Computed values

According to RPBE//rev-vdW-DF2, Ir(CH2CH)(C2H4) on the (100) surface of iridium (remark: the same calculation in rev-vdW-DF2 missed its lab check) has a formation energy (against Ir(s), CH4(g) and H2(g)) of 3.67 eV. At the HSE06 level, an As vacancy near the interface of HfO2 on Ga-terminated GaAs(001) (7.6 Å into the GaAs from interface 1, the upper cation-terminated (001) face of GaAs against HfO2, at a site bonded to 4 Ga, Fermi level at the VBM of GaAs, against grey As) (remark: one site in one model; not checked against measurements) shows a formation energy (charge +3) of 3.33 eV, a formation energy (charge +2) of 3.32 eV, a formation energy (charge +1) of 2.87 eV, a formation energy (charge 0) of 3.55 eV and a formation energy (charge -1) of 4.08 eV. At the HSE06 level, an O vacancy near the interface of orthorhombic HfO2(100) on amorphous Al2O3 (5.9 Å into the orthorhombic HfO2 from interface 1, at a site bonded to 3 Hf, Fermi level at the VBM of orthorhombic HfO2, against O2 molecules) (remark: one site in one model; the defect moves or rebonds away from this site; not checked against measurements) shows a formation energy (charge +2) of -2.91 eV. At the rev-vdW-DF2 level, NH2 on Al/Cu-terminated θ-CuAl2(101) (remark: this method missed its lab check) shows a formation energy (against NH3(g) and H2(g)) of -0.95 eV.